formula; space group; case; functional; atomic volume [Å³ per atom]
Ga5P2As3; I-4m2; -; PBE0; 21.8
tetragonal Zn2MgBeTe4; P-42m; -; PET-OMat-S (machine-learned potential); 28.9
rhombohedral NaLuSSe; R-3m; -; r2SCAN; 23.6
orthorhombic B2NP; Pmc21; -3.6% equibiaxial strain in (100); PBEsol; 8.1
cubic Ag3Ge; Pm-3m; -; PET-OMAD-S (machine-learned potential); 16.8
hexagonal CuAgBa2As2; P-6m2; -; SevenNet-0 (machine-learned potential); 27.3
tetragonal Rh5IrV2; I4/mmm; -; HSE06; 13.3
orthorhombic In3P2As; Imm2; -; optB88-vdW; 27.9